## tetragonal intermetallic NbIr (P4/mmm)
r2SCAN results
net magnetic moment: 0.00 μB per atom

## SrLa4Ti4O15 (P3c1)
a fit to the RPA's screening (on r2SCAN's bands) results
inverse range of the screening: 1.43 Å⁻¹